Simulation summary

- CuBa2F6 in I4/mmm: r²SCAN dNN(Cu–F) 1.85 Å, dNN(Ba–F) 2.61 Å
- C12H9Ag3As2N2O12 in P-1: r2SCAN+rVV10 dNN(Ag–O) 2.19 Å
- NiTa2S4 in P-3m1: r2SCAN+rVV10 dNN(Ni–S) 2.38 Å, dNN(Ta–S) 2.46 Å
- half-Heusler MnNiSb in F-43m: r²SCAN dNN(Mn–Ni) 2.55 Å, dNN(Ni–Sb) 2.55 Å
- WIn6O12 in R-3: r²SCAN dNN(W–O) 1.93 Å, dNN(In–O) 2.07 Å
- Sr6GeO8 in Fm-3m: r²SCAN dNN(Ge–O) 2.00 Å, dNN(Sr–O) 2.50 Å
- SiTe in R-3m: r2SCAN+rVV10 dNN(Si–Te) 2.67 Å
- SnSb2Se5 in P1: r2SCAN+rVV10 dNN(Sn–Se) 2.54 Å, dNN(Sb–Se) 2.56 Å
- A-site-ordered perovskite BaLaCo2O6 in P4/mmm: r2SCAN+U dNN(Co–O) 1.91 Å, dNN(La–O) 2.65 Å, dNN(Ba–O) 2.80 Å
- Al6Ru in Cmcm: r²SCAN dNN(Ru–Al) 2.50 Å
- Ba2TiOF6 in Cc: r²SCAN dNN(Ti–O) 1.73 Å, dNN(Ti–F) 1.90 Å, dNN(Ba–F) 2.58 Å
- VMnBr4 in P2/m: r2SCAN+U+rVV10 dNN(V–Br) 2.65 Å, dNN(Mn–Br) 2.69 Å